DFT results

With RPBE//rev-vdW-DF2, we obtain for the CH₃C(O)₂CHC(C)O + O → CH₃C(O)₂CC(C)O + OH reaction with all species adsorbed on Mo(110) an activation energy relative to the separately adsorbed reactants of 2.20 eV.
With r2SCAN+rVV10, we obtain for a surface Ta atom (bonded to 5 N, and to Cl of the adsorbate; 0.6 Å below the adsorbate-free surface's top heavy atom; one of 2 alike) beside intact adsorbed AlCl3 on bare cubic TaN(100), distorted (coverage 0.65 per nm²) (remark: the thin slab distorts; the surface is metastable, as it has a lower form) a Ta-N bond length (min) of 2.21 Å, a largest bond length d(Ta–N) of 2.39 Å and a surface–adsorbate Ta–Cl bond length of 2.65 Å.
Calculations on antipolar Pbca HfO₂ co-doped with 6.25% Ta on the cation sublattice and 3.12% N on the anion sublattice (zero external stress, random alloy modelled by one Hf₃₀Ta₂O₆₂N₂ SQS) with LDA (remark: not checked against measurements) yield a relative energy (polar Pca2_1 phase = 0) of -18.3 meV per formula unit.
Calculations on the reaction SbCl₂Br(g) + e⁻ → SbClBr⁻(g) + Cl(g) with CCSD(T)//ωB97X-D3(BJ) (remark: not checked against measurements; a ground state's spin is unsure) yield a thermochemical threshold E_th(0 K) of 1.40 eV.
Calculations on the gas-phase reaction [MoOCl4]2 → 2 MoOCl4 with PBE0-D3(BJ) (remark: not checked against measurements) yield an enthalpy of dissociation at 298 K of 37.3 kJ/mol and a reaction entropy at 298 K and 1 bar of 175 J/(mol K).
Calculations on an ordered monolayer of the phosphonic acid C10H6F17O3P (R-PO(OH)2 → RPO3H* + ½ H2, R = 1H,1H,2H,2H-perfluorodecyl) on uncoated TiN(100) substrate (3.74 molecules/nm², 2 per cell) with r2SCAN+rVV10 on rev-vdW-DF2 geometries (remark: not checked against measurements) yield a per-molecule reaction energy ΔE_r (from the uncoated surface and gaseous reactant, ΔE_r < 0 favorable) of -4.02 eV and a Φ_bare of 2.78 eV.
Calculations on Co on N's site in Ti2N (P42/mnm) (rich limits set by the pure elements or spontaneous vacancies, ignoring other compounds) with r²SCAN (remark: not checked against measurements) yield a Co impurity formation energy in the Ti-rich limit, referenced to bulk Co of 1.91 eV and a Co impurity formation energy in the N-rich limit, referenced to bulk Co of 6.31 eV.
With harmonic transition-state theory on RPBE//rev-vdW-DF2, we obtain for CNH* dissociation to CN* + H* at the (111) surface of rhodium a 200 °C forward rate constant, log10(k/s⁻¹) of 1.9, a 300 °C forward rate constant, log10(k/s⁻¹) of 3.9, a 400 °C forward rate constant, log10(k/s⁻¹) of 5.2 and a log10 k_b (s⁻¹ per site, unit coverages) at 300 °C of 6.7.
Calculations on Re on Sn's site in alpha-SnO (P4/nmm) (with the pure elements as reservoirs) with rev-vdW-DF2 with HSE06 band edges (remark: an unsure finite-size correction; not checked against measurements) yield a formation energy ΔE_f with the Fermi level at the center of the bandgap of 3.97 eV and a defect charge state q (E_F at midgap) of 1 e.
With r2SCAN-D4//ωB97X-D3(BJ), we obtain for the gas-phase dissociative ionization e⁻ + SiCl2(OMe2) → SiCl(OMe2)⁺ + Cl + 2 e⁻ (remark: not checked against measurements) a thermochemical threshold E_th(0 K) of 10.36 eV.
Calculations on intact adsorbed iPrOH on pristine p(2×2)-reconstructed Si(100) with buckled dimers (θ = 0.85 nm⁻²) with r2SCAN on r2SCAN+rVV10 geometries yield an adsorbate-induced vacuum level shift relative to the adsorbate-free surface of -1.03 eV.
With ωB97M-V//ωB97X-D3(BJ), we obtain for loss of H⁻ from gaseous TiH₂⁻ to give TiH (remark: not checked against measurements; a ground state's spin is unsure) an energy of dissociation at 0 K of 2.53 eV.
With LAK on r2SCAN geometries, we obtain for an In atom (bonded to 6 O; to 5 O without the defect; 3.53 Å from the defect) at an O vacancy holding one H (charge +1; as H on metal; the missing O was bonded to 2 In, 1 Ga and 1 Zn; nearest metals In at 2.1 Å, Zn at 2.2 Å, Ga at 2.2 Å, In at 2.8 Å and Ga at 3.3 Å) in amorphous phase of InGaZnO₄ (3 K/ps quench) (remark: such values missed their lab check, which had only other elements; a learned potential made the glass; includes a lasting rearrangement of the glass) a ¹¹⁵In NMR quadrupolar coupling parameter C_Q of 349 MHz.
Calculations on a single gas-phase pair of neutral Ta atoms (pair energy minus the sum of the isolated-atom energies, lowest state found) with scalar-relativistic ωB97M-V (remark: not checked against measurements; lacks spin-orbit coupling, which matters here) yield an E_int at R = 1.8 Å of 1.098 eV and an E_int at R = 2 Å of -1.575 eV.
With harmonic transition-state theory on RPBE//rev-vdW-DF2, we obtain for the reaction SiH3I* → SiH3* + I* on Si-terminated NbSi2(10-12) (remark: it probably has a faster way to split) a log10 k_b (s⁻¹ per site, unit coverages) at 300 °C of 0.1 and a log10 of the probability of reaction per surface impingement from the gas at 300 °C of -8.1.
With HSE06 (partly with r2SCAN force constants) + T-matrix and Boltzmann transport, we obtain for B on Be's site in wurtzite BeO (P63mc) (charge +1, no free-carrier scattering, averaged over directions) (remark: the same calculation in r2SCAN missed its lab check on dopants that give free carriers; the defect's scattering is probably a little low) a κ_lat(300 K) at a defect concentration of 1×10¹⁷ cm⁻³ of 382 W/m-K, a 300 K lattice thermal conductivity at a defect density of 1E18 cm-3 of 380 W/m-K, a k_L (300 K, defect conc. 1e19 cm⁻³) of 363 W/m-K, a lattice heat conductivity for 1 × 10²⁰ defects per cubic centimetre at 300 K of 275 W/m-K and a phonon thermal conductivity at 300 K and a defect density of 1 × 10²¹ cm⁻³ of 149 W/m-K.
Calculations on the reaction CH2CHCHO* → CHCHCHO* + H* on Cu(111) with r2SCAN+rVV10//rev-vdW-DF2 (remark: not checked against measurements) yield a reaction energy E_rxn, non-interacting separate adsorbates of 0.53 eV.
Calculations on F on O's site in α-Al2O3 (R-3c) (charge -1) with r²SCAN (remark: such values missed their lab check) yield an initial-state ΔE_B(O 1s), defective minus perfect crystal, for a single atom 2.8 Å from the defect centre (lower signed value of 2 site types there) of -0.24 eV, an initial-state ΔE_B(O 1s) w.r.t. perfect crystal (one atom at r = 2.8 Å from defect center, higher-valued of 2 site types at this r) of -0.16 eV, a defect-induced change in the 1s binding energy of one oxygen atom 3.2 Å from the center of the defect (initial-state model, relative to the perfect crystal) of -0.77 eV and a defect-induced change in the 1s binding energy of one oxygen atom 3.8 Å from the center of the defect (initial-state model, relative to the perfect crystal) of -1.00 eV.
With r2SCAN-D4//ωB97X-D3(BJ), we obtain for the gas-phase dissociative electron attachment e⁻ + PhEt → Ph⁻ + C2H5 (parent molecule: ethylbenzene) (remark: not checked against measurements) a thermochemical threshold E_th(0 K) of 3.07 eV.
With PBE0-D3(BJ)//ωB97X-D3(BJ), we obtain for the gas-phase dissociative ionization e⁻ + InMe2(NiPr2) → InMe(NiPr2)⁺ + CH3 + 2 e⁻ (remark: not checked against measurements) a thermochemical threshold E_th(0 K) of 8.11 eV.
Calculations on interstitial hydrogen in amorphous indium gallium zinc oxide (In:Ga:Zn = 2:1:1) (averaged over sites) with HSE06 (relaxed in HSE06) (remark: a learned potential made the glass; not checked against measurements; the RPA puts such levels lower in energy) yield a position of the (+1/-1) defect level below the bottom of the conduction band (hydride centres only in the -1 state) of -0.99 eV.
With r2SCAN+rVV10 with PBEsol's Born charges and ε∞, we obtain for Zr-doped Sr₂TiO₄ (Ruddlesden-Popper phase, 1 Ti replaced per 4 formula units) (stress-free, space group P4/m, the ideal Ruddlesden-Popper cell's axes a ≤ b, single domain at 0 K and fixed strain) (remark: this method missed its lab check) an isotropic average of the static dielectric tensor of 64.8, a static dielectric constant along a of 87.9, a static relative permittivity along the b axis of 87.9 and an ε_c(0) of 18.6.
Calculations on the Mg + Nb system (two neutral atoms in free space) (lowest-energy electronic solution found, head-on encounter, energy as E_CM) with scalar-relativistic PBE0 (remark: not checked against measurements) yield a minimum interatomic separation R_min in a collision at 1 eV of 2.124 Å, a minimum interatomic separation R_min in a collision at 3 eV of 1.908 Å, a minimum interatomic separation R_min in a collision at 10 eV of 1.600 Å, a minimum interatomic separation R_min in a collision at 30 eV of 1.299 Å, a minimum interatomic separation R_min in a collision at 100 eV of 0.992 Å and a minimum interatomic separation R_min in a collision at 300 eV of 0.719 Å.
Calculations on the gas-phase dissociative ionization e⁻ + CoCp(CO)(NH3) → Co(CO)(NH3)⁺ + Cp + 2 e⁻ with ωB97M-V//ωB97X-D3(BJ) (remark: not checked against measurements; a ground state's spin is unsure) yield a thermochemical threshold E_th(0 K) of 8.58 eV.